DFT results

Q: What does HSE06 give for CsAgAu2Se2 (C2/c)?
A: The E − E(C2/m order, 67% unlike pairs) is 2.323 meV per atom.